Computed values

formula	symmetry	method	remark	hole effective mass m_h* harmonically averaged over directions [mₑ]
C3H12GaN	R3m, #160	r2SCAN+D3(BJ)	doubtful	2.053